Task: estimate the r2SCANh result for La2FeGaO6 (R-3, #148) (keeping the La2FeAlO6 lattice).
Answer: computed bandgap energy 2.82 eV

Task: estimate the HSE06 result for TiSnS3Se (P3m1) (+2.4% biaxial strain in the (0001) plane, other dimensions held) (remark: doubtful: the step to a band edge, which was taken from another method's bands, may not hold here).
Answer: computed bandgap energy 0.82 eV

Measurements on GaAs (F-43m) find a band gap of 1.4 eV (300 K).
Q: What does GW (G₀W₀@PBE) give for gallium arsenide (GaAs) (R-3m, #166)?
A: The computed bandgap energy is 0.64 eV.

Q: What does WC give for RhAl4 (I4/m, #87)?
A: The computed bandgap energy is 0.00 eV.

Task: estimate the PBEsol result for LiInSeTe (P3m1, #156).
Answer: computed bandgap energy 0.25 eV

In the lab, SrHfO3 (cubic perovskite, Pm-3m) at ambient pressure shows a band gap of 6.1 eV.
Q: What does PBEsol give for strontium hafnate (SrHfO3) (R3m, #160) (external pressure of 10 GPa)?
A: The computed bandgap energy is 3.75 eV.

Task: estimate the LDA result for NbWS2Se2 (P-6m2).
Answer: computed bandgap energy 0.00 eV

Task: estimate the PBEsol result for SnSi7C8 (Pm) (+3% shear strain between [010] and [100]).
Answer: computed bandgap energy 1.28 eV

Task: estimate the HSE06@PBE result for Sn6SiO8 (P63mc).
Answer: computed bandgap energy 2.61 eV

Task: estimate the GW (G₀W₀@PBE) result for RbSnI3 (Pm-3m).
Answer: computed bandgap energy 0.84 eV

Task: estimate the PBEsol result for a 2D sheet of HfTaTe4 (both in-plane lattice constants changed by +3%).
Answer: computed bandgap energy 0.00 eV

Q: What does HSE06@PBE give for In2GaAlO6 (P-6m2, #187) (external pressure of 3 GPa)?
A: The computed bandgap energy is 3.29 eV.

Q: What does r2SCAN+rVV10 give for In4TeSeS2 (P3m1, #156)?
A: The computed bandgap energy is 0.52 eV.

As measured, CsCl (Pm-3m) has a band gap of 8.3 eV.
Q: What does HSE06@PBE give for rock-salt CsCl (Fm-3m)?
A: The computed bandgap energy is 6.28 eV.

Task: estimate the HSEsol result for Cs2SnI6 (Fm-3m).
Answer: computed bandgap energy 0.65 eV

Task: estimate the r2SCAN+D3(BJ) result for SeS (C2) (C2 order with 100% unlike pairs).
Answer: computed bandgap energy 1.22 eV